First-principles data

compound  system  functional  remark  harmonic vibrational wavenumber ν̃ [1/cm]
α-cristobalite SiO2(101) with a single-silanol density of 4.9 nm⁻²  band of the Mo-Cl stretch of Cl bonded to Mo (one mode per cell) at the reacting site after the step O-MoCl4* + H2O + H2O → O-MoCl3(OH)* + HCl + H2O (earlier: MoCl5 binds at O-H and loses Cl as HCl), 1.6 nm² per periodic cell  DFT-PBEsol  such values missed their lab check in r2SCAN+rVV10; the product may have lower forms; less sure, as it couples to atoms that were held  414
β-Si3N4(0001) with 6.0 NH2 and 6.0 NH per nm²  band of the bend of NH bonded to two Si (the lower in wavenumber of 2 such; one mode per cell) at the reacting site before the step N-H* + SiMe2(NMe2)2 → N-SiMe2(NMe2)* + HNMe2, 1.5 nm² cell  r²SCAN+rVV10  such values missed their lab check in r2SCAN+rVV10; less sure, as it couples to atoms that were held  772
(2×1) reconstruction of clean Si(001)  band of the umbrella of CH3 bonded to Si (one mode per cell) at the reacting site after the step SiH3CH3(g) → SiH2CH3* + H* (at the two atoms of one dimer (bare Si and bare Si)), 2.4 nm² per periodic cell  DFT-PBEsol  the product may have lower forms  1208
hydroxylated monoclinic HfO2(-111), with 2.3 terminal OH and 2.3 bridging OH per nm²  band of the bend of OH bonded to two Hf (one mode per cell) at the reacting site after the step OH* + CF3COOH → O2CCF3* + H2O, 1.3 nm² cell  DFT-PBEsol  such values missed their lab check in r2SCAN+rVV10; the product may have lower forms  751